Computed values

1. Mn4GeSe8 in R-3m: DFT (r2SCAN) unscreened plasma frequency 2.22 eV, root-mean-square Fermi velocity 3.34 ×10⁵ m/s, product of resistivity and mean free path 36.0 ×10⁻¹⁶ Ω m², ωp,min 2.18 eV, largest principal plasma frequency 2.29 eV, resistivity × MFP along the best axis 32.8 ×10⁻¹⁶ Ω m²
2. tetragonal CuMg4Rh in No. 97: DFT (r2SCAN) unscreened plasma frequency 3.24 eV, root-mean-square Fermi velocity 5.86 ×10⁵ m/s, product of resistivity and mean free path 29.3 ×10⁻¹⁶ Ω m², ωp,min 2.72 eV, largest principal plasma frequency 3.46 eV, resistivity × MFP along the best axis 25.7 ×10⁻¹⁶ Ω m²
3. Y11Rh4Ga9 in Cmmm: DFT (r2SCAN) unscreened plasma frequency 3.16 eV, root-mean-square Fermi velocity 4.15 ×10⁵ m/s, product of resistivity and mean free path 23.1 ×10⁻¹⁶ Ω m², ωp,min 1.63 eV, largest principal plasma frequency 4.71 eV, resistivity × MFP along the best axis 11.4 ×10⁻¹⁶ Ω m²
4. orthorhombic Al2CoY in No. 65: DFT (r2SCAN) unscreened plasma frequency 2.13 eV, root-mean-square Fermi velocity 2.94 ×10⁵ m/s, product of resistivity and mean free path 36.2 ×10⁻¹⁶ Ω m², ωp,min 1.17 eV, largest principal plasma frequency 3.02 eV, resistivity × MFP along the best axis 19.9 ×10⁻¹⁶ Ω m²
5. rhombohedral Au3Ca2Y2 in No. 166: DFT (r2SCAN) unscreened plasma frequency 3.47 eV, root-mean-square Fermi velocity 4.08 ×10⁵ m/s, product of resistivity and mean free path 18.0 ×10⁻¹⁶ Ω m², ωp,min 3.00 eV, largest principal plasma frequency 4.25 eV, resistivity × MFP along the best axis 12.4 ×10⁻¹⁶ Ω m²
6. triclinic Nb2V5W2 in No. 2: DFT (r2SCAN) unscreened plasma frequency 3.96 eV, root-mean-square Fermi velocity 2.98 ×10⁵ m/s, product of resistivity and mean free path 10.3 ×10⁻¹⁶ Ω m², ωp,min 3.49 eV, largest principal plasma frequency 4.42 eV, resistivity × MFP along the best axis 8.40 ×10⁻¹⁶ Ω m²
7. Ta3V2Mo in Cmmm: DFT (r2SCAN) unscreened plasma frequency 2.87 eV, root-mean-square Fermi velocity 2.52 ×10⁵ m/s, product of resistivity and mean free path 17.1 ×10⁻¹⁶ Ω m², ωp,min 2.48 eV, largest principal plasma frequency 3.19 eV, resistivity × MFP along the best axis 15.4 ×10⁻¹⁶ Ω m²
8. tetragonal Al5CaIr in No. 123: DFT (r2SCAN) unscreened plasma frequency 4.50 eV, root-mean-square Fermi velocity 7.07 ×10⁵ m/s, product of resistivity and mean free path 17.8 ×10⁻¹⁶ Ω m², ωp,min 3.90 eV, largest principal plasma frequency 4.78 eV, resistivity × MFP along the best axis 15.5 ×10⁻¹⁶ Ω m²
9. HfNb3V8 in P3m1: DFT (r2SCAN) unscreened plasma frequency 2.52 eV, root-mean-square Fermi velocity 1.70 ×10⁵ m/s, product of resistivity and mean free path 14.4 ×10⁻¹⁶ Ω m², ωp,min 2.45 eV, largest principal plasma frequency 2.56 eV, resistivity × MFP along the best axis 13.6 ×10⁻¹⁶ Ω m²
10. orthorhombic Ni5Pt7 in No. 47: DFT (r2SCAN) unscreened plasma frequency 5.09 eV, root-mean-square Fermi velocity 3.68 ×10⁵ m/s, product of resistivity and mean free path 8.30 ×10⁻¹⁶ Ω m², ωp,min 4.09 eV, largest principal plasma frequency 6.30 eV, resistivity × MFP along the best axis 5.66 ×10⁻¹⁶ Ω m²
11. orthorhombic B3NbTa in No. 63: DFT (r2SCAN) unscreened plasma frequency 5.68 eV, root-mean-square Fermi velocity 6.79 ×10⁵ m/s, product of resistivity and mean free path 10.9 ×10⁻¹⁶ Ω m², ωp,min 4.87 eV, largest principal plasma frequency 6.39 eV, resistivity × MFP along the best axis 8.87 ×10⁻¹⁶ Ω m²
12. Sc4Ru5Al in P4/mmm: DFT (r2SCAN) unscreened plasma frequency 6.03 eV, root-mean-square Fermi velocity 5.13 ×10⁵ m/s, product of resistivity and mean free path 8.36 ×10⁻¹⁶ Ω m², ωp,min 4.73 eV, largest principal plasma frequency 6.58 eV, resistivity × MFP along the best axis 7.16 ×10⁻¹⁶ Ω m²